## clean Co(0001), surface Co atom (bonded to 9 Co, and to Si of the adsorbate; 0.1 Å above the adsorbate-free surface's top heavy atom; one of 2 alike) beside reacted SiHMe3 (split into C3H9Si (on Co) and H (on Co)), adsorbed at an areal density of 1.19/nm²
RPBE ΔSCF on r²SCAN+rVV10 geometries results
remark: its lab check passed, but had no case like this; other products may be lower; about the mean of a spin-split line
binding energy offset of the cobalt 2p3/2 photoemission peak from the substrate's own peak: -0.17 eV

## H:Si0.5Ge0.5(100)-(2×1) with both atoms of every dimer singly H-terminated, surface Si atom (bonded to Si and 2 Ge, and to O of the adsorbate; level with the adsorbate-free surface's top heavy atom) beside reacted tBuCOOH (turned into C5H11O2 (with H from the slab, on Si)), adsorbed at an areal density of 0.82/nm²
r²SCAN+rVV10 results
remark: one random arrangement of the alloy; other products may be lower
bond distance R(Si–Si): 2.36 angstrom
smallest bonded Si–Ge distance: 2.41 angstrom
longest Si–Ge bond length: 2.45 angstrom
interatomic distance of the Si-O bond (substrate to adsorbate): 1.65 angstrom

## dried a-SiO2 with strained, exposed Si sites and 1.4 free OH/nm², reaction SnCl4 → SnCl3* + Cl*, cell footprint 1.45 nm², gas pressure set to 10 Pa
transition-state theory on r²SCAN+rVV10 results
remark: this method missed its lab check on sticking probabilities; an unconfirmed saddle; one patch of a glass that a learned potential made; the slab has a lower form; with estimated vibrations
lg(A/s⁻¹) for the forward reaction of the adsorbed reactant, T = 250 °C: 13.1
log10(k/s⁻¹) from the adsorbed state at 250 °C: 6.9

## Ir(111): C2H2* → 2 CH*
rev-vdW-DF2 results
remark: not checked against measurements
ΔrE for separately adsorbed species: -0.63 eV

## bare Mo(110), reaction Hf(OtBu)4 → Hf(OtBu)3* + OtBu* (Hf(OtBu)4 = tetrakis(tert-butoxo)hafnium), 1.54 nm² cell, gas at 10 Pa
transition-state theory on optB88-vdW//r²SCAN+rVV10 results
remark: r2SCAN+rVV10 missed its lab check on sticking probabilities
log₁₀ of the net reaction rate per surface site (s⁻¹) at 150 °C, side reactions ignored: 4.1
log₁₀ of the net reaction rate per surface site (s⁻¹) at 250 °C, side reactions ignored: 4.0
log₁₀ of the net reaction rate per surface site (s⁻¹) at 350 °C, side reactions ignored: 4.0
log₁₀ of the net reaction rate per surface site (s⁻¹) at 450 °C, side reactions ignored: 3.9

## gaseous Ta(NEt2)2, name: bis(diethylamido)tantalum
ωB97M-V without VV10//ωB97X-D3(BJ) results
remark: not checked against measurements
orientationally averaged static electronic polarizability: 28.0 Å^3

## clean Mo(110) vs. a-Si3N4, σ(NH2) = 4.3 nm⁻², σ(NH) = 4.3 nm⁻², initial uptake of Mo(CO)6 after the inhibitor CF3COOH (100 Pa; a full layer wherever it stays), 10 Pa precursor partial pressure
transition-state theory on rev-vdW-DF2//r²SCAN+rVV10 (no better than guessing on published processes) results
remark: this method missed its lab check on sticking probabilities; first steps on ideal surfaces, not a film's selectivity; one patch of a glass that a learned potential made; the limits are for a further step that takes 1 s or no time; the slab has a lower form; this approach missed its lab check on selectivity; uptake on Mo(110) is rough; uptake on Si3N4 may be too high
minimum log10 ratio of the uptake rate on Mo(110) to that on Si3N4 at 150 °C: -4.9
minimum log10 ratio of the uptake rate on Mo(110) to that on Si3N4 at 250 °C: -6.9
minimum log10 ratio of the uptake rate on Mo(110) to that on Si3N4 at 350 °C: -8.3
log10(uptake rate on Mo(110) / uptake rate on Si3N4) at 150 °C, upper limit: -1.0
log10(uptake rate on Mo(110) / uptake rate on Si3N4) at 250 °C, upper limit: -1.5
log10(uptake rate on Mo(110) / uptake rate on Si3N4) at 350 °C, upper limit: -1.9

## gas-phase reaction InFCl2 → InCl2 + F
ωB97M(2)//PBE0-D3(BJ) results
remark: not checked against measurements
ΔH_diss(298 K) of the bond: 439.1 kJ mol⁻¹

## an isolated pair of neutral Co and Pb atoms, lowest electronic state found, relative to the separate atoms
scalar-relativistic MP2 results
remark: not checked against measurements
E_int at R = 0.8 Å: 481.6 eV
E_int at R = 0.9 Å: 297.5 eV

## elementary step CH3C(CH)NH2* → CH3C(CH)NH* + H* at the Al/Ni-terminated (110) surface of NiAl
rev-vdW-DF2 results
remark: this method missed its lab check
ETS − EIS, with the adsorbed reactant as initial state: 0.56 eV

## amorphous Si3N4, surface groups: 4.3 NH2/nm² + 4.3 NH/nm², reaction Zr(NMe2)4 → ZrC8H24N4* (in which the surface's N-Si bond parts; Zr(NMe2)4 = tetrakis(dimethylamido)zirconium), cell footprint 1.16 nm², gas pressure set to 10 Pa
transition-state theory on optB88-vdW//r²SCAN+rVV10 results
remark: r2SCAN+rVV10 missed its lab check on sticking probabilities; its edge-sharing tetrahedra may be unusually reactive; one patch of a glass that a learned potential made; the slab has a lower form; with estimated vibrations
log10(k/s⁻¹) from the adsorbed state at 250 °C: -1.8

## IrAl (Pm-3m), freestanding [110]-oriented nanowire, 1.53 nm in diameter,, 58 atoms/cell, cell formula Al29Ir29, 300 K, I ∥ wire axis
RPBE on rescaled r²SCAN geometries results
remark: not checked against measurements; functionals differ widely on its moments; its moments gain little, and may vanish with more k-points; the k-mesh may miscount a channel
ballistic quantum conductance at ΔEF = -0.2 eV: 8.81 G₀
ballistic quantum conductance at ΔEF = -0.1 eV: 11.9 G₀
ballistic quantum conductance at ΔEF = +0.1 eV: 8.92 G₀
ballistic quantum conductance at ΔEF = +0.2 eV: 6.18 G₀

## otherwise H-covered Si(001)-2×1, reaction SiH3* + H* → SiH2* + H2(g) (elimination from an adsorbed fragment; the group's H leaves with the other site's H) at the two atoms of one dimer (Si-SiH3 and Si-H), 2.36 nm² cell
HSE06-D3(BJ)//r²SCAN+rVV10 results
remark: not checked against measurements; the path's product lies well above the lowest
ΔE_rxn (separated products): 2.71 eV
surface reaction energy excluding product desorption: 2.67 eV
energy needed to release the adsorbed product into the gas phase: 0.05 eV

## surface reaction TaF2(a) → TaF(a) + F(a) on the N termination of ε-TaN(10-11)
optB88-vdW//rev-vdW-DF2 results
remark: the same calculation in rev-vdW-DF2 missed its lab check
ETS − EIS, with the adsorbed reactant as initial state: 0.64 eV

## MoOCl3 + SiH4 → MoO(SiH3)Cl2 + HCl (silylation, gas phase)
transition-state theory with Eckart tunneling on PBE0-D3(BJ)//ωB97X-D3(BJ) results
remark: not checked against measurements
log10 k at 100 °C (high-pressure limit, k in cm³ molecule⁻¹ s⁻¹): -26.3
log10 k at 200 °C (high-pressure limit, k in cm³ molecule⁻¹ s⁻¹): -23.5
log10 k at 300 °C (high-pressure limit, k in cm³ molecule⁻¹ s⁻¹): -21.7
log10 k at 400 °C (high-pressure limit, k in cm³ molecule⁻¹ s⁻¹): -20.3

## monoclinic HfO2 (P2_1/c), defect pair of a missing oxygen atom and oxygen-site carbon, charge +1, spin 1/2, on the O site with 4 Hf at a mean 2.20 Å and the O site with 3 Hf at a mean 2.08 Å, about C1 symmetry, nucleus: Hf with 6 O at 2.05 to 2.28 Å and 1 C at 2.37 Å, 2.37 Å from the atom with the most spin
PBEsol on HSE06 geometries results
remark: this charge is never the stable one; the isotropic part lacks core polarization
¹⁷⁷Hf isotropic hyperfine parameter a_iso: 21.8 MHz
¹⁷⁷Hf anisotropic hyperfine parameter b (A∥ = a + 2b): 5.31 MHz

## native oxide of tungsten, modeled as amorphous WO3 with 4.1 OH per nm², reaction O-H* + Hf(NMe2)4 → O-Hf(NMe2)3* + HNMe2 (Hf(NMe2)4 = tetrakis(dimethylamido)hafnium) at a full inhibitor layer of acetic acid (bound by AcOH + OH* → C2H3O2* + H2O; 3.4 per nm²), A = 1.46 nm² per cell
r²SCAN+rVV10 results
remark: not checked against measurements; from a constrained structure, not a true saddle; may be too low, as electrons probably enter the slab's coarsely sampled conduction band; one patch of a glass that a learned potential made; the true top may be higher
apparent barrier (transition state vs. separated reactants): -0.87 eV
energy barrier with respect to the adsorbed state: 0.82 eV
inhibitor-induced shift in transition-state energy (inhibited minus uninhibited surface, each at its best site): 0.53 eV

## a-InGaZnO (In:Ga:Zn = 1:3:6), Zn atom (neighbours O at 1.93, 2.00, 2.15 and 2.17 Å; H at 1.73 Å; nearest metal Ga at 2.74 Å; 1.73 Å from the defect) at an O vacancy holding one H (charge 0; as H on metal; the missing O was bonded to 2 Ga and 1 Zn; nearest metals Ga at 1.8 Å, Zn at 2.0 Å, Ga at 2.4 Å, Zn at 2.5 Å and Zn at 3.1 Å)
HSE06 on r²SCAN geometries results
remark: not checked against measurements; a learned potential made the glass; it may ionize in a larger cell; the isotropic part lacks core polarization; this form is never the stable one in HSE06
contact hyperfine coupling to the Zn-67 nucleus: 71.4 MHz
smallest-magnitude principal component of the zinc-67 hyperfine interaction: 67.2 MHz
principal ⁶⁷Zn HFCC (middle in magnitude): 67.5 MHz
largest-magnitude ⁶⁷Zn A-tensor principal component: 79.6 MHz

## gaseous RuS2, name: ruthenium disulfide
B2GP-PLYP-D3(BJ)//ωB97X-D3(BJ) results
remark: the singlet is spin-contaminated, so the true gap is probably about twice this; a ground state's spin is unsure
S–T gap E_singlet − E_triplet (without ZPVE): 0.01 eV

## amorphous InGaZnO4 cooled from the melt at 270 K/ps, Ga atom (neighbours O at 1.78, 1.89, 2.00 and 2.02 Å; nearest metal Ga at 2.83 Å; 1.67 Å from the defect) at an O vacancy (charge +1; the missing O was bonded to 1 In and 2 Ga; nearest metals Ga at 1.5 Å, Ga at 1.7 Å, In at 2.4 Å, In at 3.4 Å and In at 3.7 Å)
HSE06 on r²SCAN geometries results
remark: a learned potential made the glass; this form is never the stable one in HSE06
s-projected atomic spin population (PAW sphere): 0.040 electrons
p spin population ρp inside the atom's PAW sphere: 0.054 electrons
net spin of d character in the atom's projector augmented-wave sphere: 0.015 electrons

## bare Cu(111), reaction C2F3O2* → CF3* + CO2 at a full inhibitor layer of CF3COOH (bound by CF3COOH → C2O2F3* + ½ H2; 6.1 per nm²), 1.48 nm² cell
optB88-vdW//r²SCAN+rVV10 results
remark: r2SCAN+rVV10 missed its lab check on layers' densities and losses; other bonds change too; the gaseous product is hardly bound there
reaction energy ΔE, products in the adsorbed state: 2.09 eV

## an interstitial O2 molecule in amorphous In-Ga-Zn oxide (In:Ga:Zn = 1:3:2), at a site beside a void where it rests at charge 0 as a triplet O2 molecule, with O bonded to no metal, and O bonded to no metal
DD-PBE0 results
remark: a learned potential made the glass; not checked against measurements, and a related check on crystals missed; one site in one model
(0/2-) level's depth below the conduction band minimum: 1.37 eV
(0/-) level's depth below the conduction band minimum: 1.08 eV
(-/2-) level's depth below the conduction band minimum: 1.67 eV

## gas-phase dissociation SiI(NMe2)3 → SiI(NMe2)2 + NMe2
ωB97M-V//ωB97X-D3(BJ) results
remark: not checked against measurements
bond cleavage energy at 0 K: 4.17 eV

## bare monoclinic ZrO2(-111), Si atom (in H6NSi2; bonded to 3 H and N; one of 2 alike) of reacted trisilylamine (split into SiH3 (on O) and H6NSi2 (on Zr)), coverage 0.75 per nm²
r²SCAN on r²SCAN+rVV10 geometries results
remark: other products may be lower
initial-state Bader charge of Si (no core hole): 2.76 e
Si Bader charge (core-hole state, incl. hole charge): 2.14 e
change in adsorbate Bader electron population from the ground state to the core-hole state (overestimates electron transfer): 0.22

## gas-phase reaction Al(CH3CH(CH3)O)Cl2 → Al(CH3CH(CH3)O)Cl + Cl
RPBE//PBE0-D3(BJ) results
remark: not checked against measurements
reaction enthalpy ΔrH at T = 298 K: 447.6 kJ mol⁻¹

## cleavage of the Si–O bond in Si(OSiH3)2(CH3)-OSiH3, a molecular model of low-k organosilicate glass, by the H2F3⁻ ion in water, microsolvated by 3 extra waters, 1 mol/L etchant, associative route
r²SCAN-D4/SMD//B3LYP-D4 results
remark: this method missed its lab check; the change with temperature is unreliable
log10 of the reaction rate per bond in 1/s from the Eyring equation at 80 °C with 1 M etchant: 2.3

## a-InGaZnO (In:Ga:Zn = 4:1:1), In atom (bonded to 5 O; 3.82 Å from the defect) at an O vacancy (charge 0; the missing O was bonded to 4 In; nearest metals In at 1.7 Å, In at 1.9 Å, In at 2.4 Å, In at 2.7 Å and In at 3.5 Å)
r2SCAN meta-GGA results
remark: not checked against measurements; a learned potential made the glass; with the core hole its sign may differ
In 1s binding energy shift in the initial-state approximation, relative to the In mean in the pristine film: -0.01 eV
In 1s binding energy shift in the initial-state approximation, relative to the same atom without the defect: 0.01 eV

## a-InGaZnO (In:Ga:Zn = 1:1:4), Zn atom (bonded to 3 O and 1 H; to 4 O without the defect; 1.72 Å from the defect) at an O vacancy holding one H (charge -1; as H on metal; the missing O was bonded to 2 Ga and 1 Zn; nearest metals Ga at 1.8 Å, Zn at 1.9 Å, Ga at 2.7 Å, Ga at 3.1 Å and Ga at 3.4 Å)
r2SCAN meta-GGA results
remark: such values missed their lab check; a learned potential made the glass; it may ionize in a larger cell; metals trap two of the electrons, and in HSE06 such forms are almost never as stable as charge +1
electric quadrupole interaction constant C_Q(⁶⁷Zn): 19.9 MHz
electric field gradient asymmetry parameter: 0.28

## amorphous In-Zn mixed oxide with a molar In-to-Zn ratio of 1:1, O atom (neighbours Zn at 1.91 Å (which has 4 O), In at 2.15 Å (5 O), In at 2.19 Å (6 O), In at 2.20 Å (6 O)), quenched sample no. 3, free of defects
r²SCAN ΔSCF results
remark: not checked against measurements; a learned potential made the glass
O 1s chemical shift in binding energy, referenced to the average of all O sites in the defect-free film: 0.22 eV

## the gas-phase reaction GeCl3(dmae) → GeCl3 + dmae, dmae: 2-dimethylaminoethoxo
a collision-limit estimate on ωB97M-V//PBE0-D3(BJ) results
remark: not checked against measurements
log10(k∞,max/s⁻¹) at 200 °C: -19.2
log10(k∞,max/s⁻¹) at 300 °C: -12.2
log10(k∞,max/s⁻¹) at 400 °C: -7.2

## MgO, magnesium-site manganese, charge-state-specific ground-state geometry
r2SCAN meta-GGA results
remark: the supercell may bias an open shell's anisotropy; not checked against measurements
lowest of the three principal elastic dipole components, charge +1, Fermi level pinned to the VBM (positive = lattice dilation): -1.1 eV
middle eigenvalue of the elastic dipole tensor, charge state +1, EF at the valence band maximum (positive for lattice expansion): -1.1 eV
largest principal value of the elastic dipole tensor in charge state +1 with the Fermi level at the VBM (positive for lattice expansion): 4.6 eV

## Ge (Fd-3m), sheared along [1-10] on (110), cell otherwise free to relax
r2SCAN meta-GGA results
modulus of rigidity at low strain: 40 GPa